1. Ta2MoWS8 (Pmm2, #25): rVV10 compression modulus 56 GPa